DFT results

With DFT (PBEsol), we obtain for tetragonal MgAu₄P₂ (magnesium gold phosphide) (No. 136) a ΔH_f of -0.07 eV per atom.
With PET-MAD-S 1.6 (machine-learned potential), we obtain for rhombohedral Ta-W compound Ta₂W₅ (No. 166) a ΔH_f of -0.07 eV per atom.
With r2SCAN meta-GGA, we obtain for tetragonal Sn₃Sb (tin antimonide) (No. 122) a ΔH_f of 0.11 eV per atom.
Calculations on hexagonal Zr₆SiAs₂ (No. 189) with DFT (PBEsol) yield a ΔH_f of -0.95 eV per atom.